Computed values

According to ωB97X-D3(BJ), gaseous BaO⁺ (doublet, cation of: barium monoxide) has a Ba-O distance of 2.061 Å.